{"compound": "BaTeSe2", "space_group": "P4mm", "method": "r2SCAN", "average volume per atom [Å3/atom]": 31.9}
{"compound": "intermetallic CaLa2YRu", "space_group": "#123", "method": "PBEsol", "formation enthalpy [eV atom⁻¹]": -0.10}